Formula; Symmetry; System; Functional; Remark; Result
MnRuO3; R3c; -; CHGNet 0.3.0 (machine-learned potential); without LO-TO splitting; maximum zone-center phonon frequency (no LO-TO splitting) 496 cm⁻¹
ordered Si0.5Ge0.5; P3m1, no. 156; +0.75% strain applied along the [0001] axis; PW91; -; "strain energy per atom 0.663 meV atom⁻¹; stress along the uniaxial loading direction (positive for tension) 1.276 GPa"